First-principles data

Q: What does r2SCAN give for BaLaPt8B2 (space group P6/mmm)?
A: The PDOS(E$_{F}$) of barium 5d orbitals per eV per atom of Ba is 0.12, the PDOS(E$_{F}$) of lanthanum 5d orbitals per eV per atom of La is 0.20, the PDOS(E$_{F}$) of lanthanum 4f orbitals per eV per atom of La is 0.027, the PDOS(E$_{F}$) of platinum 5d orbitals per eV per atom of Pt is 0.23 and the PDOS(E$_{F}$) of boron 2p orbitals per eV per atom of B is 0.16.

Task: estimate the r2SCAN result for Y6GaP2Se3 (space group C2/m).
Answer: PDOS(E$_{F}$) of yttrium 4d orbitals per eV per atom of Y 0.41, PDOS(E$_{F}$) of gallium 4s orbitals per eV per atom of Ga 0.003, PDOS(E$_{F}$) of gallium 4p orbitals per eV per atom of Ga 0.35, PDOS(E$_{F}$) of phosphorus 3p orbitals per eV per atom of P 0.054 and PDOS(E$_{F}$) of selenium 4p orbitals per eV per atom of Se 0.056

Task: estimate the r2SCAN result for Ca$_{6}$InSi$_{2}$ (space group Immm, no. 71).
Answer: PDOS(E$_{F}$) of calcium 3d orbitals per eV per atom of Ca 0.39, PDOS(E$_{F}$) of indium 5s orbitals per eV per atom of In 0.014, PDOS(E$_{F}$) of indium 5p orbitals per eV per atom of In 0.82 and PDOS(E$_{F}$) of silicon 3p orbitals per eV per atom of Si 0.34

Task: estimate the r2SCAN result for Ag$_{2}$In$_{4}$Ga (space group C2/m, no. 12).
Answer: PDOS(E$_{F}$) of silver 4d orbitals per eV per atom of Ag 0.056, PDOS(E$_{F}$) of indium 5s orbitals per eV per atom of In 0.12, PDOS(E$_{F}$) of indium 5p orbitals per eV per atom of In 0.36, PDOS(E$_{F}$) of gallium 4s orbitals per eV per atom of Ga 0.078 and PDOS(E$_{F}$) of gallium 4p orbitals per eV per atom of Ga 0.32